Computed values

Compound & Space group & Case & Method & Remark & Result \\
\hline
Na3As-type rubidium arsenide & #194 & - & r²SCAN & - & volume 43 Å³/atom \\
Sb$_{2}$Se$_{2}$Te & #166 & +1% (0001) biaxial strain & DFT-LDA & - & lowest optical phonon at the zone centre (negative if imaginary) 59.69 cm⁻¹ \\
lanthanum yttrium lutetium oxide (LaY$_{2}$LuO$_{6}$) & #8 & -0.75% (100) biaxial strain & GGA-PBE & - & volume 14 Å³/atom \\
CdSeTeZn & #156 & +1% (0001) biaxial strain & DFT-LDA & without LO-TO splitting & highest zone-center phonon 191 cm-1 \\
Se & C2/m & - & DFT-LDA & doubtful: it includes the strain energy of another functional's geometry & energy relative to the P3221 structure 73.99 meV/atom \\
CoNi2Cu2 & R-3m & -1.5% biaxial strain in the (0001) plane, other dimensions held & GGA-PBEsol & - & density of states within about 0.2 eV of the Fermi level 0.934 states/eV per atom; spin polarisation near the Fermi level -63.38 %; largest spin moment on one atom 1.621 μB; energy relative to the unstrained cell 8.161 meV/atom; mean in-plane stress, positive in tension -8.298 GPa \\
bcc gallium & #229 & - & WC & doubtful: it includes the strain energy of another functional's geometry & energy relative to the I-43d structure 20.43 meV/atom \\
Sr2AlNbO6 & P4/mmm & - & GGA-PBE & - & calculated band gap 0.4 eV \\
NaBrF & I4/mmm & at 4.5 GPa & PBE0 & - & calculated smallest direct gap 2.950 eV \\
AlAsInP & #25 & -1.5% (001) biaxial strain & GGA-PBEsol & - & longest distance from As to its first shell of neighbours 2.591 Å; strain normal to the (001) plane 1.628 % \\
scandium ruthenium phosphide (ScRuP) & #189 & - & GGA-PBEsol & - & calculated band gap 0.0 eV \\
V-Re-Ru compound V$_{2}$ReRu & #225 & cell parameters taken from Ta$_{2}$ReRu & GGA-PBEsol & - & density of states within about 0.2 eV of the Fermi level 1.192 states/eV per atom; mean Fermi velocity 2.418 10⁵ m/s; largest spin moment on one atom 0.000 μB \\